When BaPt3Al2 (space group P6/mmm) is calculated with r2SCAN meta-GGA, the states at the Fermi level per eV per atom of its element (Ba 5d) is 0.57, the states at the Fermi level per eV per atom of its element (Pt 5d) is 0.16 and the states at the Fermi level per eV per atom of its element (Al 3p) is 0.26.
We ran r2SCAN meta-GGA on La2NiN3 (space group Immm) and found that its reflectance (450 nm) is 27 %, its reflectance (550 nm) is 32 %, its reflectance (633 nm) is 31 % and its reflectance (650 nm) is 31 %.
We ran r2SCAN meta-GGA on K3AsO3Se (space group P21/m) and found that its distance to the next valence band is 0.00 eV.
When β-gold monoselenide is calculated with r2SCAN+rVV10, the mean Bader charge (Au) is 0.10 e and the mean Bader charge (Se) is -0.10 e.
We ran r2SCAN meta-GGA on FeZn3 (space group Pm-3m) and found that its wavelength (dip in reflectance) is 720 nm and its reflectance (dip in reflectance) is 43 %.
When La2Rh3Pt (space group R-3m) is calculated with r2SCAN meta-GGA, the unscreened plasma energy of free electrons is 3.47 eV, the lowest plasmon is 10.60 eV, the plasmonic quality −ε1/ε2 at 633 nm is 0.32, the sunlight absorbed by an opaque piece is 39 %, the daylight through a 10 nm film is 21 % and the width of hyperbolic range is 0.00 eV.
When RbKGeI4 (space group I4mm) is calculated with r2SCAN+rVV10, the volume is 42.8 Å³ per atom.
We ran r2SCAN meta-GGA on cementite-type Cr3C and found that its net magnetic moment is 0.01 μB per atom.
When La2ScAl2 (space group P4/mbm) is calculated with r2SCAN meta-GGA, the absorption of a small sphere in water (400 to 700 nm) is 21 μm²/μm³ and the absorption of a small sphere in water (700 to 1350 nm) is 6.5 μm²/μm³.
We ran r2SCAN+rVV10 on C10H11CoNO8 (space group P21) and found that its elastic constant (C11) is 48.4 GPa, its elastic constant (C12) is 20.4 GPa, its elastic constant (C13) is 36.3 GPa, its elastic constant (C22) is 42.5 GPa, its elastic constant (C23) is 18.3 GPa and its elastic constant (C33) is 65.3 GPa.
When CoAu3(NH3)6(CN)6·2H2O (space group P-1) is calculated with r2SCAN+rVV10 shifted to the HSE06 gap, the onset of direct absorption at 1 per μm is 3.75 eV, the calculated onset above band gap is 0.10 eV, the onset of direct absorption at 10 per μm is 4.01 eV, the direct absorption at 589 nm is 0.00 per μm and the efficiency of an ideal solar cell 0.5 μm thick by direct absorption is 0.5 %.
When SrLa3Rh8 (space group R3m) is calculated with r2SCAN meta-GGA, the interband ε2 (3 eV) is 17 and the interband ε2 (5 eV) is 8.8.